Calculated properties

Task: estimate the r2SCAN+rVV10 with HSE06 band edges result for the Mo(111)–single-layer MoSi₂N₄ interface (remark: this method failed a lab check: a barrier's change between two contacts, against spectra).
Answer: E_c − E_F at the interface -0.0126 eV and E_F − E_v at the interface 2.39 eV